Simulation summary

(11-20)-oriented ordered Mg<sub>0.4</sub>Cd<sub>0.2</sub>Zn<sub>0.4</sub>Se surface (space group R3m), 4.1-Å-thick slab by HLE16 → electron affinity 3.84 eV
(010)-oriented KCNSe surface (space group P2<sub>1</sub>/c), 7.5-Å-thick slab by PBEsol → electron affinity 1.65 eV
MgPb<sub>2</sub>I<sub>6</sub> (space group C2/m), 2D sheet, number of layers: 3 by r2SCAN+D3(BJ) → electron affinity 3.38 eV
(10-10)-oriented LiRhS<sub>2</sub> surface (space group P-3m1), 6.2-Å-thick slab by SCAN → electron affinity 5.37 eV
SnPtSSe<sub>3</sub> (space group Cm), 2D sheet, 1-layer-thick film by vdW-DF2 (remark: doubtful) → electron affinity 5.37 eV
(110)-oriented NaCdSbS<sub>3</sub> surface (space group C2/c), 8.5-Å-thick slab by SOGGA → electron affinity 4.22 eV
In5GaSb6 (space group C2), (100) surface, 20.5 Å film by TM → electron affinity 4.06 eV
(100)-oriented NaBGeO<sub>4</sub> surface (space group I-4), 9.6-Å-thick slab by vdW-DF-cx → electron affinity 4.25 eV
(100)-oriented IrF<sub>4</sub> surface (space group Fdd2), 7.0-Å-thick slab by PBEsol → electron affinity 7.27 eV
(010)-oriented Y<sub>5</sub>ScN<sub>6</sub> surface (space group C2/m), 15.3-Å-thick slab by HSE06 → electron affinity 1.91 eV
(010)-oriented Ge<sub>6</sub>SiC surface (space group Cm), 9.4-Å-thick slab by optB88-vdW → electron affinity 4.26 eV
(100)-oriented Gd2S3-type Sc<sub>2</sub>O<sub>3</sub> surface (space group Pnma), 11.2-Å-thick slab by r2SCAN+rVV10 → electron affinity 3.86 eV
(001)-oriented Cs<sub>2</sub>PdH<sub>2</sub> surface (space group Pnnm), 10.8-Å-thick slab by r2SCAN → electron affinity 0.86 eV
CdInSbSe (space group R3m), (11-20) surface, 13.4 Å film by PBEsol → electron affinity 4.22 eV
Hf<sub>3</sub>Pt<sub>2</sub>Se<sub>10</sub> (space group C2/m), 2D sheet, number of layers: 2 by vdW-DF-C09 → electron affinity 4.79 eV
(100)-oriented ordered Ga<sub>0.6</sub>Al<sub>0.4</sub>As surface (space group I-4m2), 6.0-Å-thick slab by LDA → electron affinity 4.94 eV